First-principles data

According to HISS, La2IrPt3Ga4 (C222) has a density of states within about 0.4 eV of the Fermi energy of 0.434 states/eV per atom.

At the r²SCAN+D3(BJ)-ATM level, a neutral oxygen interstitial in Ta₃AlB₈ (P6/mmm, No. 191) (periodic cell with 48 atoms) shows a density of states within about 0.4 eV of the Fermi energy of 0.219 states/eV per atom.

At the rev-vdW-DF2 level, Hf₂Ta₂S₃Se₅ (Pm, No. 6) shows a density of states within about 0.4 eV of the Fermi energy of 0.358 states/eV per atom.

According to HSE06, Pd₃Au₁₂In (P4/mmm, No. 123) has a density of states within about 0.4 eV of the Fermi energy of 0.230 states/eV per atom.

At the TASK level, Ba3TaSn2O9 (P2/m) (remark: doubtful: the average over energy may be far from the value at the Fermi level itself, and can even change the other way) shows a density of states within about 0.4 eV of the Fermi energy of 0.125 states/eV per atom.

At the HSE06 level, arsenic incorporated on the selenium sublattice (site 2 of 3) in MgSn₄Se₅ (C2/m, No. 12) (substituted fraction x = 1/15) shows a density of states within about 0.4 eV of the Fermi energy of 0.184 states/eV per atom.

At the HSE06 level, HfTaPd₆ (P6₃/mmc, No. 194) shows a density of states within about 0.4 eV of the Fermi energy of 0.225 states/eV per atom.

According to SCAN+rVV10, FeSi-type PtAl has a density of states within about 0.4 eV of the Fermi energy of 0.218 states/eV per atom.

According to PBEsol, nickel incorporated on the iron sublattice in Sc₂FePt (Fm3̄m, No. 225) (substituted fraction x = 1/8) has a density of states within about 0.4 eV of the Fermi energy of 0.562 states/eV per atom and a spin polarization near the Fermi level of 7.48 %.

At the r2SCAN level, a neutral sulfur-site vacancy in SnSTe (I4₁md, No. 109) (periodic cell with 24 atoms) (remark: doubtful: the cells may differ in a second way, such as a distortion that only some of them made, so their differences needn't come from the stated change) shows a density of states within about 0.4 eV of the Fermi energy of 0.206 states/eV per atom.

According to HSE06, Ti₄Zn₂Al₃Ga₃ (Cm, No. 8) has a density of states within about 0.4 eV of the Fermi energy of 0.320 states/eV per atom and a formation energy referenced to the Cmmm phases of Ti₂ZnAl₃ and Ti₂ZnGa₃ of -6.430 meV per atom.

According to PBEsol, K substituting for Ba in Ba2Pd3Ga4Sn (C222) (1 in 6) has a density of states within about 0.4 eV of the Fermi energy of 0.498 states/eV per atom.

According to LDA, Pt₁₆Au₂Ag₉ (C2/m, No. 12) (well-separated dopants) has a density of states within about 0.4 eV of the Fermi energy of 0.950 states/eV per atom.

At the r²SCAN+SOC level, tin incorporated on the zinc sublattice in SrAu₃Zn₂ (P6/mmm, No. 191) (substituted fraction x = 1/12) shows a density of states within about 0.4 eV of the Fermi energy of 0.383 states/eV per atom.

At the r2SCAN level, rhodium incorporated on the platinum sublattice in Pt₂Si (I4/mmm, No. 139) (substituted fraction x = 1/16) (remark: doubtful: the cell's symmetry or starting geometry may have kept it from a lower structure) shows a density of states within about 0.4 eV of the Fermi energy of 0.380 states/eV per atom.

According to OFR2, a neutral Fe vacancy in LiSr4Fe3O12 (Im-3m) (40-atom cell) has a density of states within about 0.4 eV of the Fermi energy of 0.437 states/eV per atom, a spin polarization near the Fermi level of -28.67 %, a total magnetic moment per cell of 17.26 μ_B and a highest spin magnetic moment among all atomic sites of 2.417 μ_B.

According to HSE06, a neutral scandium-site vacancy (12-fold site) in Sc₅Ga₂Te (Fmmm, No. 69) (periodic cell with 32 atoms) has a density of states within about 0.4 eV of the Fermi energy of 0.812 states/eV per atom.

At the r²SCAN+SOC level, Ag substituting for In in rock-salt InP (Fm-3m) (12.5% Ag) shows a density of states within about 0.4 eV of the Fermi energy of 0.437 states/eV per atom.

At the HSEsol level, neutral antisite germanium on the palladium sublattice (site 3 of 3) in Sr₂Pd₄CuGe₃ (P4̄m2, No. 115) (periodic cell with 30 atoms) shows a density of states within about 0.4 eV of the Fermi energy of 0.395 states/eV per atom.

According to HISS, ordered Ta₀.₆Nb₀.₄C (Immm, No. 71) has a density of states within about 0.4 eV of the Fermi energy of 0.272 states/eV per atom.

According to HISS, iron incorporated on the manganese sublattice in Mn₂B (I4/mcm, No. 140) (substituted fraction x = 1/16) has a density of states within about 0.4 eV of the Fermi energy of 0.300 states/eV per atom, a spin polarization near the Fermi level of -1.39 %, a total magnetic moment per cell of 43.98 μ_B and a highest spin magnetic moment among all atomic sites of 3.065 μ_B.

At the r²SCAN+D3(BJ) level, a neutral hydrogen interstitial in TaWS₃Se (Pm, No. 6) (periodic cell with 24 atoms) shows a density of states within about 0.4 eV of the Fermi energy of 0.338 states/eV per atom.

According to vdW-DF3-opt2, Zn substituting for Ta in Ta2GaC MAX phase (P63/mmc) (1 in 16) has a density of states within about 0.4 eV of the Fermi energy of 0.335 states/eV per atom.

According to WC, Pd3Cu4 (R-3) (remark: doubtful) has a density of states within about 0.4 eV of the Fermi energy of 0.590 states/eV per atom.

According to vdW-DF-cx, a neutral magnesium-site vacancy (site 1 of 3) in Mg₇Sb (P6̄m2, No. 187) (periodic cell with 48 atoms) (remark: doubtful) has a density of states within about 0.4 eV of the Fermi energy of 0.428 states/eV per atom.

According to r²SCAN+SOC, tin incorporated on the magnesium sublattice (next to 4 Mg and 4 Zr) in Mg₂ZrRh (F4̄3m, No. 216) (substituted fraction x = 1/16) has a density of states within about 0.4 eV of the Fermi energy of 0.726 states/eV per atom.

At the AM05 level, a neutral lanthanum-site vacancy in LaFeCoB₂ (I4̄m2, No. 119) (periodic cell with 25 atoms) shows a density of states within about 0.4 eV of the Fermi energy of 0.634 states/eV per atom.

At the r²SCAN+D3(BJ)-ATM level, bismuth incorporated on the tellurium sublattice (site 1 of 2) in TiTe₂ (P6₃mc, No. 186) (substituted fraction x = 1/16) shows a density of states within about 0.4 eV of the Fermi energy of 0.453 states/eV per atom.

According to r²SCAN+SOC, TiAl₇ (P2/m, No. 10) has a density of states within about 0.4 eV of the Fermi energy of 0.448 states/eV per atom.

At the HISS level, indium incorporated on the tin sublattice (11-fold site) in Sr₃Sn₅ (Cmcm, No. 63) (substituted fraction x = 1/20) shows a density of states within about 0.4 eV of the Fermi energy of 0.349 states/eV per atom.

At the r2SCAN level, a neutral germanium-site vacancy in YGaGe (P3m1, No. 156) (periodic cell with 24 atoms) shows a density of states within about 0.4 eV of the Fermi energy of 0.316 states/eV per atom.

According to rMS-RPBEl, a neutral gold-site vacancy in Mg₄RhPd₂Au (R3̄m, No. 166) (periodic cell with 32 atoms) has a density of states within about 0.4 eV of the Fermi energy of 0.366 states/eV per atom.